Simulation summary

Crystal, Symmetry, System, Method, Remark, Result
zincblende zinc selenide, -, "Ag_Zn, net spin moment: 1 μB for charge 0, 0 μB for charge -1", HSE, such values missed their lab check, full width at half maximum of the emission band at 0 K for electron capture at charge 0 0.14 eV; full width at half maximum of the emission band at 0 K for hole capture at charge -1 0.12 eV
alpha-Al2O3, R-3c, "Tc on Al's site, net spin 3 μB at charge +1 and 2 μB at charge 0", r²SCAN, such values missed their lab check, full width at half maximum of the emission band at 0 K for electron capture at charge +1 0.72 eV; full width at half maximum of the emission band at 0 K for hole capture at charge 0 0.71 eV
monoclinic zirconia, No. 14, "C_O, O site, CN = 4 (Zr), d_avg = 2.21 Å, M = 1 μB (q = +1), 0 μB (q = 0), metastable at q = +1", HSE, one charge is never the lowest (negative U); the host also self-traps holes; such values missed their lab check, full width at half maximum of the emission band at 0 K for hole capture at charge 0 0.55 eV
hafnium silicate (HfSiO4), No. 141, "Sb_Hf, net spin moment: 1 μB for charge 0, 0 μB for charge -1", r²SCAN, one charge is never the lowest (negative U); such values missed their lab check, full width at half maximum of the emission band at 0 K for electron capture at charge 0 0.64 eV; full width at half maximum of the emission band at 0 K for hole capture at charge -1 0.57 eV
beta-Si3N4, P63/m, "O on N's site next to a vacancy of N, on the N site with 3 Si neighbours at a mean 1.73 Å and the N site with 3 Si neighbours at a mean 1.74 Å, net spin 0 μB at charge +2 and 1 μB at charge +1, in a metastable form at charge +1", DD-r²SCAN, one charge is never the lowest (negative U); the pair isn't bound at some charges; such values missed their lab check, full width at half maximum of the emission band at 0 K for electron capture at charge +2 0.56 eV; full width at half maximum of the emission band at 0 K for hole capture at charge +1 0.57 eV
rutile TiO2, P42/mnm, "Fe on Ti's site, net spin 5 μB at charge -1 and 4 μB at charge -2", r²SCAN, depends on the cell's size; the host also self-traps holes; such values missed their lab check, full width at half maximum of the emission band at 0 K for hole capture at charge -2 0.49 eV
c-silicon, -, "Co_i–Zn_Si center, net spin moment: 1 μB for charge 0, 2 μB for charge -1", DD-r²SCAN, the spin is unsure; such values missed their lab check, full width at half maximum of the emission band at 0 K for electron capture at charge 0 0.12 eV
m-hafnium oxide, -, "Si_Hf–Nb_Hf center, net spin moment: 0 μB for charge +1, 1 μB for charge 0", r²SCAN, the host also self-traps holes; such values missed their lab check, full width at half maximum of the emission band at 0 K for hole capture at charge 0 0.53 eV